DFT results

orthorhombic Na4O8SSe (space group F222), -3.6% [100] uniaxial strain by DFT (r2SCAN) => energy relative to the unstrained cell 3.943 meV/atom, uniaxial stress, positive in tension -2.672 GPa
aluminum molybdenum nitride (AlMoN<sub>2</sub>) (space group P-3m1, trigonal) by PET-OMat-S (machine-learned potential) => formation energy -0.8 eV/atom
Na3MnP2 (space group Ibam) by DFT (PBE) => volume 22 Å³/atom
hafnium zirconium titanium silicide (HfZrTi<sub>2</sub>Si<sub>4</sub>) (space group Pmmm, orthorhombic) by DFT (PBEsol) => density of states within about 0.2 eV of the Fermi level 0.549 states/eV per atom
YTaBr<sub>7</sub>Cl (space group P1, triclinic) by PBE+D3(BJ) => calculated band gap 1.5 eV
In4Ga2P3Sb2As (space group Cm) by vdW-DF-cx => formation energy -0.1 eV/atom
ZrGeSi2O8 (space group C2), C2 order with 50% unlike pairs by DFT (PBEsol) => volume 17 Å³/atom
Ge<sub>2</sub>N<sub>2</sub>O (space group Imm2, orthorhombic), uniaxial strain ∥ [010]: +3%, transverse dimensions constant by PBEsol+D3(BJ) => electron effective mass 0.33 m_e